Calculated properties

With r²SCAN, we obtain for a free-standing 1.84 nm thick (111) film of Al (Fm-3m) (8-monolayer film, J ∥ [10-1], 300 K) (remark: not checked against measurements) a conductance per unit cross-section in the ballistic limit of 1.19 ×10¹⁵ S/m² and a relative conductivity σ/σ_bulk (constant-τ approximation, same τ for both) of 0.714.